DFT results

| Formula | Space group | System | Theory | Remark | Result |
|---|---|---|---|---|---|
| Pt5CdP | P4/mmm, tetragonal | Ga_{Cd}, sublattice concentration 1/4 | r2SCAN | - | D(E) averaged from about 0.4 eV below to about 0.4 eV above EF 0.355 states/eV per atom |
| VSnS2Se2 | Cm, monoclinic | Sb_{Se} (next to 1 Sn and 2 V), sublattice concentration 1/12 | HSEsol | - | cell spin magnetic moment 9.327 μ_B; highest spin magnetic moment among all atomic sites 1.827 μ_B |
| Rh5Ge2Si | Pbam | - | r²SCAN+D3(BJ) | - | D(E) averaged from about 0.4 eV below to about 0.4 eV above EF 0.486 states/eV per atom |
| Nb3WCN3(11-20) surface | P3m1, trigonal | thickness t = 5.9 Å | PBEsol | - | E_surf 3.3 J m⁻² |
| MgLaRu2Ge2 | P4mm, tetragonal | - | PBEsol | - | D(E) averaged from about 0.4 eV below to about 0.4 eV above EF 0.447 states/eV per atom |
| In3GaAl4N8 | Pm, monoclinic | In_{i}[0], 32-site supercell, all Δμ = 0 relative to the elemental phases | MS-PBEl | doubtful: it includes the strain energy of another functional's geometry | E_f 8.0 eV |
| Gd2S3 | Pnma | (001) surface, 22.6 Å film | HSE06 | - | ionization potential (IP) 4.7 eV |
| Mg2Sc2Co(101) surface | I4/mmm, tetragonal | thickness t = 12.3 Å | HSE06 | - | computed band gap Eg 0.0 eV |
| Mg2Zn2SnSiO8 | C2/m, monoclinic | - | rigid-ion Morse (force field) | - | Voigt–Reuss–Hill shear modulus 66.63 GPa; isotropic Young's modulus in the Voigt–Reuss–Hill (VRH) scheme 174.7 GPa; Γ-point frequency of the computational cell's topmost phonon branch 839.6 cm-1; mixing energy relative to MgZnSnO4 and MgZnSiO4 in the Imma structure 25.33 meV atom⁻¹; isotropic Poisson ratio (VRH) 0.311; polycrystalline longitudinal sound velocity 6.948 km/s |
| TaTi2O6 | P-31m, trigonal | - | HSE06 | - | highest spin magnetic moment among all atomic sites 0.415 μ_B |
| SrPd4In6 | I-42m, tetragonal | - | WC | doubtful: it includes the strain energy of another functional's geometry | E_f -0.5 eV/atom |
| TiNiAl2(11-20) surface | P3m1, trigonal | thickness t = 8.4 Å | PET-OMat-S (machine-learned potential) | - | E_surf 1.3 J m⁻² |
| Sb2Se2Te | R3m, rhombohedral | Re_{Sb} (next to 6 Se), dopant: Re, 7.14% | rVV10 | - | cell spin magnetic moment 2 μ_B; highest spin magnetic moment among all atomic sites 1.210 μ_B |
| Ag2Zn2AlGaTe6 | P1, triclinic | - | HSE06 | - | V/N 30 Å³/atom |
| Ga4P3Sb | P3m1 | neutral P vacancy (site 3 of 3), 32-atom cell, from the pure elements | r2SCAN | - | E_f 3.4 eV |
| MgCdZnSe3 | Imm2, orthorhombic | Ga_{Zn}, sublattice concentration 1/5 | r²SCAN+rVV10 | doubtful: it includes the strain energy of another functional's geometry | ΔE_sub 1.4 eV |
| SrPt2InSb(010) surface | P2_1/m, monoclinic | thickness t = 9.0 Å | HSE12s+SOC | - | computed band gap Eg 0.0 eV |
| Y4Ag4TeSe7 | P3m1, trigonal | - | MACE-MPA-0 (machine-learned potential) | - | bulk modulus B 58 GPa |
| Ti2Si | P-62m, hexagonal | - | r2SCAN | - | E_f -0.7 eV/atom |
| Pb3Se2Te | P2/m, monoclinic | v_{Te}[0], 24-atom supercell | HSEsol | - | computed max. energy gap near EF 0.457 eV; computed energy gap between occupied and unoccupied states 0.127 eV |
| iron(II) niobate (FeNb2O6) | C2/m, monoclinic | (001) surface, thickness t = 6.0 Å | PBEsol+DMFT | - | largest long-lived d-shell local moment in the paramagnetic state 3.850 μ_B; largest equal-time local magnetic moment of any d shell 3.874 μ_B |
| MgBeZn2Te4 | P3m1, trigonal | Ga_{Zn} (site 1 of 2), sublattice concentration 1/8 | r2SCAN | doubtful: the moment doesn't fit the electron count, so bands are partly filled on this k-mesh | cell spin magnetic moment 0.556 μ_B; highest spin magnetic moment among all atomic sites 0.134 μ_B |
| Ta2RuCo3Ni2 | Cmmm, orthorhombic | - | SevenNet-l3i5 (machine-learned potential) | - | bulk modulus B 238 GPa |
| MnPtCu2 | I4/mmm | (100) surface, 3.7 Å film | HSE06 | - | magnetization M 1.3 Bohr magnetons per atom |
| MgZrRh | P4/nmm, tetragonal | - | TM | - | D(E) averaged from about 0.4 eV below to about 0.4 eV above EF 0.622 states/eV per atom |
| SrV2O5 | P2_1/m, monoclinic | - | r²SCAN+D3(BJ)-ATM | - | highest spin magnetic moment among all atomic sites 0.764 μ_B |
| Rh3Sn(111) surface | Pm-3m, cubic | thickness t = 4.5 Å | r2SCAN | - | vacuum work function 4.6 eV |
| MnI4 | P-1, triclinic | Mn_{i}[0], 30-atom supercell | HSE06 | - | cell spin magnetic moment 25 μ_B; highest spin magnetic moment among all atomic sites 4.389 μ_B |
| Hf3Zr2Mn | Cmmm | (100) surface, 4.9 Å film | PBEsol | - | E_surf 1.6 J m⁻² |
| ordered Sn0.5Si0.5O2 | Pmmm, orthorhombic | - | PBEsol | - | E_f -2.1 eV/atom |
| CoPd4Al5(110) surface | P4/mmm, tetragonal | thickness t = 4.2 Å | r2SCAN | doubtful | E_surf 1.5 J m⁻² |
| Mo4InGeC2 | P-6m2 | (11-20) surface, 4.7 Å film | PBEsol | - | E_surf 2.3 J m⁻² |